First-principles data

formula, case, theory, remark, result
the reaction Al(CH3)2Cl* → Al(CH3)2* + Cl* on Al/Ni-terminated NiAl(110) precovered with 7.5 Cl per nm², 0.94 nm² cell, rev-vdW-DF2, "this method missed its lab check on clean surfaces' barriers; the layer rearranges into a higher form than its reference, and a lower one may exist; an adsorbed state may be short-lived; no saddle was found on the path", "barrier along the proposed path, relative to the adsorbed reactant 0.86 eV"
the reaction SiH3CH3* → SiH2CH3* + H* on Ni-terminated δ-Ni2Si(100) (axes b < a < c) precovered with 5.7 CO per nm², 1.05 nm² cell, RPBE//rev-vdW-DF2, "the layer rearranges into a higher form than its reference, and a lower one may exist; no saddle was found on the path; the top lies below the separated reactants or products", "barrier along the proposed path, relative to the adsorbed reactant 0.07 eV; maximum energy along the proposed path relative to the separately adsorbed products -0.07 eV; highest energy on the proposed pathway, relative to the vapour-phase reactant -0.39 eV; change in peak energy of the proposed reaction pathway from the clean surface, both referenced to the gas phase 0.48 eV"